Computed values

r2SCAN with hybrid band edges gives a film of a-Al₀.₉Er₀.₁O₁.₅ on InAlAs₂ (remark: a learned potential made the glass; this method failed its lab check; 4f levels left out) an electron injection barrier of 2.057 eV and a hole injection barrier of 3.732 eV.

r2SCAN with HSE06 band edges predicts that a Ti₅Si₃/In₂AsP (110) Schottky contact (remark: this method failed a lab check: a barrier's change between two contacts on one III–V crystal; this method failed a lab check: a barrier's change between two nitrides or other such compounds on Si or Ge) has an electron barrier height of -0.23 eV and a hole barrier height of 0.98 eV.

r2SCAN+rVV10 with HSE06 band edges gives an AuZn (100)/BaHCl (001) Schottky contact (remark: this method failed a lab check: a barrier's change between two metals on one substrate) an electron barrier height of 1.14 eV and a hole barrier height of 3.29 eV.

r2SCAN+rVV10 with HSE06 band edges predicts that a WB₂ (0001)/CaGa₄O₇ (201̄) Schottky contact (remark: this method failed a lab check: a barrier's change between two metals on one substrate) has an electron barrier height of 0.84 eV and a hole barrier height of 3.64 eV.

r2SCAN+rVV10 with HSE06 band edges predicts that the ScPO₄ (100)–TiAl (101) interface has an electron barrier height of 1.87 eV.

r2SCAN with hybrid band edges gives amorphous Ge0.9Zr0.1O2 on 4H-SiC (remark: a learned potential made the glass; this method failed a lab check: barrier for electrons) an electron injection barrier of 0.234 eV.

r2SCAN+rVV10 with HSE06 band edges gives a Ni₃Si (100)/TiO₂ (112) [I4₁/amd] Schottky contact (remark: this method failed a lab check: a barrier's change between two metals on one substrate) an electron barrier height of 0.22 eV and a hole barrier height of 3.38 eV.

r2SCAN with HSE06 band edges predicts that RuAl on GaN(000-1) (remark: this method failed its lab check) has an electron barrier height of 1.24 eV and a hole barrier height of 1.92 eV.

r2SCAN with HSE06 band edges predicts that Pt3Si on GaN(10-10) (remark: this method failed its lab check) has an electron barrier height of 0.93 eV and a hole barrier height of 2.22 eV.

r2SCAN with HSE06 band edges predicts that Hf3Si2 on β-Ga2O3(001) (remark: this method failed its lab check) has an electron barrier height of -0.06 eV and a hole barrier height of 4.24 eV.

r2SCAN+rVV10 with HSE06 band edges gives NbSe₂/WSe₂ monolayer (remark: this method failed a lab check: a barrier's change between two contacts, against spectra) an electron barrier height of 1.833 eV and a hole barrier height of -0.083 eV.

r2SCAN with HSE06 band edges predicts that a Pt₂Si/Ga₂AsSb (001) Schottky contact (remark: this method failed a lab check: a barrier's change between two contacts on one III–V crystal; this method failed a lab check: a barrier's change between two nitrides or other such compounds on Si or Ge) has an electron barrier height of 0.12 eV and a hole barrier height of 0.29 eV.

r2SCAN with HSE06 band edges gives an ErBi/GaN (0001) Schottky contact (remark: this method failed its lab check; 4f levels left out) an electron barrier height of 0.85 eV and a hole barrier height of 2.30 eV.

r2SCAN+rVV10 with HSE06 band edges gives Pnma NiGe(101) on Fm-3m Mg2Si(111) (remark: this method failed a lab check: a barrier's change between two metals on one substrate) an electron barrier height of -0.05 eV and a hole barrier height of 0.59 eV.

r2SCAN+rVV10 with HSE06 band edges predicts that a SrNb₄O₆ (001)/RbCaF₃ (100) Schottky contact (remark: this method failed a lab check: a barrier's change between two metals on one substrate) has an electron barrier height of 0.76 eV and a hole barrier height of 7.96 eV.

r2SCAN+rVV10 with HSE06 band edges gives an YSi (010)/B₄C (010) Schottky contact (remark: this method failed a lab check: a barrier's change between two metals on one substrate) an electron barrier height of 2.07 eV and a hole barrier height of 1.71 eV.

r2SCAN+rVV10 with HSE06 band edges predicts that monolayer MoSe2 on Pd(100) (remark: this method failed a lab check: a barrier's change between two contacts, against spectra) has an electron barrier height of 1.00 eV and a hole barrier height of 0.805 eV.

r2SCAN+rVV10 with HSE06 band edges gives a NiGe (001)/MoSe₂ (0001) Schottky contact (remark: this method failed a lab check: a barrier's change between two metals on one substrate) an electron barrier height of 0.43 eV and a hole barrier height of 0.98 eV.

r2SCAN+rVV10 with HSE06 band edges predicts that P63/mmc Mg(10-10) on I41/amd TiO2(101) (remark: this method failed a lab check: a barrier's change between two metals on one substrate) has an electron barrier height of 0.03 eV and a hole barrier height of 3.57 eV.

r2SCAN+rVV10 with HSE06 band edges predicts that a Ru₅Si₃ (010)/YTaO₄ (001) Schottky contact (remark: this method failed a lab check: a barrier's change between two metals on one substrate) has an electron barrier height of 1.52 eV and a hole barrier height of 4.12 eV.

r2SCAN+rVV10 with HSE06 band edges predicts that I4/mmm MoSi2(001) on F-43m AlSb(110) (remark: this method failed a lab check: a barrier's change between two metals on one substrate) has an electron barrier height of 1.18 eV and a hole barrier height of 0.37 eV.

r2SCAN+rVV10 with HSE06 band edges predicts that an Ir (100)/Sr₂ZnN₂ (001) Schottky contact (remark: this method failed a lab check: a barrier's change between two metals on one substrate) has an electron barrier height of 1.29 eV and a hole barrier height of 0.33 eV.

r2SCAN with HSE06 band edges predicts that an Y₅Sn₃/6H-SiC (0001) Schottky contact (remark: this method failed its lab check) has an electron barrier height of 1.63 eV and a hole barrier height of 1.28 eV.

r2SCAN+rVV10 with HSE06 band edges predicts that a RuAl (110)/trigonal SiO₂ (011̄1) Schottky contact (remark: this method failed a lab check: a barrier's change between two metals on one substrate) has an electron barrier height of 3.44 eV and a hole barrier height of 4.42 eV.